Calculated properties

| formula | system | method | remark | IE of occupied level 6, numbered from the top with degenerate levels merged [eV] | IE of occupied level 7, numbered from the top with degenerate levels merged [eV] |
|---|---|---|---|---|---|
| gaseous SeHBr | name: bromohydridoselenium | G0W0@ωB97X-D3(BJ)//ωB97X-D3(BJ) | not checked against measurements | 22.0 | 25.3 |